r²SCAN gives Nb5Se4 [I4/m, #87] a density of states within about 0.4 eV of the Fermi energy of 0.528 states/eV per atom.

r²SCAN predicts that Ta substituting for Nb in NbCo7 [Fm-3m] (1 in 4) has a density of states within about 0.4 eV of the Fermi energy of 0.789 states/eV per atom, a spin polarization P close to the Fermi level of -64.25 %, a net μ_spin per cell of 38.49 Bohr magnetons and a largest local magnetic moment (spin contribution) of 2.082 Bohr magnetons.

r²SCAN predicts that Hg-site Ga in HgGeTe [P3m1, #156] (11.1% Ga) has a density of states within about 0.4 eV of the Fermi energy of 0.260 states/eV per atom.

LDA gives K2FeRuO6 [R3m, #160] a density of states within about 0.4 eV of the Fermi energy of 0.319 states/eV per atom, a spin polarization P close to the Fermi level of -9.94 % and a largest local magnetic moment (spin contribution) of 1.089 Bohr magnetons.

r²SCAN predicts that Ti substituting for Nb in TaNbC2 [P4/nmm] (1 in 8) has a density of states within about 0.4 eV of the Fermi energy of 0.324 states/eV per atom.

HISS gives a neutral Te monovacancy (site 5 of 5) in Zr3SeTe5 [P3m1, #156] (36-atom cell) a density of states within about 0.4 eV of the Fermi energy of 0.238 states/eV per atom.

r²SCAN gives Hf4Pt16AlNi11 [Cm] a density of states within about 0.4 eV of the Fermi energy of 0.701 states/eV per atom, a spin polarization P close to the Fermi level of -40.22 % and a largest local magnetic moment (spin contribution) of 0.983 Bohr magnetons.

vdW-DF2 gives Li9Mg2CoO3 [P-3m1, #164] a density of states within about 0.4 eV of the Fermi energy of 0.481 states/eV per atom, a spin polarization P close to the Fermi level of -49.09 % and a largest local magnetic moment (spin contribution) of 1.510 Bohr magnetons.

GGA-PBEsol predicts that a neutral Ti vacancy in Ti2ZnAl3 [P63/mmc] (36-atom cell) has a density of states within about 0.4 eV of the Fermi energy of 0.639 states/eV per atom.

HSE06 gives a neutral Y monovacancy in YZnRhGe2 [I-4m2, #119] (25-atom cell) a density of states within about 0.4 eV of the Fermi energy of 0.404 states/eV per atom.

GGA-PBEsol gives neutral antisite Co on the Mn sublattice (next to 4 Co and 4 Ni) in Mn4Co3Ni [P4/mmm, #123] (32-atom cell) a density of states within about 0.4 eV of the Fermi energy of 0.963 states/eV per atom, a spin polarization P close to the Fermi level of 34.32 %, a net μ_spin per cell of 64.83 Bohr magnetons and a largest local magnetic moment (spin contribution) of 3.120 Bohr magnetons.

HSEsol gives a neutral Sn monovacancy (next to 3 Ge and 1 Si) in ordered Sn0.125Ge0.25Si0.625 [P3m1, #156] (48-atom cell) a density of states within about 0.4 eV of the Fermi energy of 0.119 states/eV per atom.